At the PBEsol level, Ra₂SrPo₃ (P-3m1) (remark: without LO-TO splitting) shows a highest Γ-point phonon frequency of 121 cm-1.

According to MACE-MPA-0 (machine-learned potential), Hf₄O (Fdd2) (remark: without LO-TO splitting) has a highest Γ-point phonon frequency of 393 cm-1.

At the PBEsol level, IrCu₃ (P6₃/mmc) (remark: without LO-TO splitting) shows a highest Γ-point phonon frequency of 259 cm-1.

At the PBEsol level, CuAuO₂ (P6₃/mmc) (remark: doubtful; without LO-TO splitting) shows a highest Γ-point phonon frequency of 593 cm-1.

At the SevenNet-l3i5 (machine-learned potential) level, CaMgCu (P-62m) (remark: without LO-TO splitting) shows a highest Γ-point phonon frequency of 215 cm-1.

At the EAM (force field) level, Pt₄Ag₅ (I4/mmm) (remark: without LO-TO splitting) shows a highest Γ-point phonon frequency of 182 cm-1.

According to PBEsol, Sc₄Zr₅ (I4/mmm) (remark: without LO-TO splitting) has a highest Γ-point phonon frequency of 212 cm-1.

At the SevenNet-l3i5 (machine-learned potential) level, YGaGe (P3m1) (remark: without LO-TO splitting) shows a highest Γ-point phonon frequency of 228 cm-1.

According to MACE-MPA-0 (machine-learned potential), PtPd₈As₂ (C2/m) (remark: without LO-TO splitting) has a highest Γ-point phonon frequency of 224 cm-1.

According to EAM (force field), Co3Ag2Cu2 (I4mm) (remark: without LO-TO splitting) has a highest Γ-point phonon frequency of 268 cm-1.

According to rVV10, Pt3PdSe8 (R-3m) (remark: without LO-TO splitting) has a highest Γ-point phonon frequency of 220 cm-1.

According to PET-OMAD-S (machine-learned potential), Cu₅Zn₆ (Immm) (remark: without LO-TO splitting) has a highest Γ-point phonon frequency of 241 cm-1.

At the PET-OMAD-S (machine-learned potential) level, Mg₅IrPd₄ (P4/mmm) (remark: without LO-TO splitting) shows a highest Γ-point phonon frequency of 339 cm-1.

At the Stillinger-Weber (force field) level, Cd3Zn2S3Te2 (I-4m2) (remark: without LO-TO splitting) shows a highest Γ-point phonon frequency of 410 cm-1.

At the LDA level, SrAuAg (P-6m2) (remark: without LO-TO splitting) shows a highest Γ-point phonon frequency of 154 cm-1.

According to Stillinger-Weber (force field), HgZnSeTe (Pmn21) (remark: without LO-TO splitting) has a highest Γ-point phonon frequency of 316 cm-1.

According to PBEsol, Y₄Rh₂Au (R-3m) (remark: without LO-TO splitting) has a highest Γ-point phonon frequency of 178 cm-1.

At the PET-OMAD-S (machine-learned potential) level, Sc₄GaAlN₂ (P-6m2) (remark: without LO-TO splitting) shows a highest Γ-point phonon frequency of 484 cm-1.

At the PET-OMAD-S (machine-learned potential) level, Sc₂Ir₆B (Fm-3m) (remark: without LO-TO splitting) shows a highest Γ-point phonon frequency of 692 cm-1.

According to PBEsol, Ca2SnSe4 (Pbam) (remark: without LO-TO splitting) has a highest Γ-point phonon frequency of 232 cm-1.

According to SevenNet-0 (machine-learned potential), Pd₂Cu₂InSn (I4mm) (remark: without LO-TO splitting) has a highest Γ-point phonon frequency of 185 cm-1.

At the MACE-MPA-0 (machine-learned potential) level, Ge₃Si₂C (I-4m2) (remark: without LO-TO splitting) shows a highest Γ-point phonon frequency of 470 cm-1.

At the PBEsol level, CaAuAl₂ (Cmcm) (remark: without LO-TO splitting) shows a highest Γ-point phonon frequency of 324 cm-1.

At the PBEsol level, Ti₂NbCo₃ (Imma) (remark: without LO-TO splitting) shows a highest Γ-point phonon frequency of 318 cm-1.

At the PBEsol level, In₄AlAsSb₄ (Imm2) (remark: without LO-TO splitting) shows a highest Γ-point phonon frequency of 307 cm-1.

At the PBEsol level, Cs3VO2S2 (Imm2) (remark: without LO-TO splitting) shows a highest Γ-point phonon frequency of 857 cm-1.

According to SevenNet-0 (machine-learned potential), LaSbP₂ (Cm) (remark: without LO-TO splitting) has a highest Γ-point phonon frequency of 273 cm-1.

At the PET-MAD-S 1.6 (machine-learned potential) level, Nb₄VGe₃ (I4/mcm) (remark: without LO-TO splitting) shows a highest Γ-point phonon frequency of 318 cm-1.

According to PET-MAD-S 1.6 (machine-learned potential), Pt₄Pd₅Zn (Pmmm) (remark: without LO-TO splitting) has a highest Γ-point phonon frequency of 204 cm-1.

At the PET-OMAD-S (machine-learned potential) level, BaZn₂Sb₂ (P-3m1) (remark: without LO-TO splitting) shows a highest Γ-point phonon frequency of 166 cm-1.

According to PET-OMAD-S (machine-learned potential), Ag₉Cu (P4/mmm) (remark: without LO-TO splitting) has a highest Γ-point phonon frequency of 200 cm-1.

At the PET-OMat-S (machine-learned potential) level, MgLaNi2P2 (P-3m1) (remark: without LO-TO splitting) shows a highest Γ-point phonon frequency of 312 cm-1.